Computed values

When AlCuW(0001) surface (space group P3112, trigonal) (d_slab = 10.6 Å) is calculated with HSE06, the work function is 4.51 eV.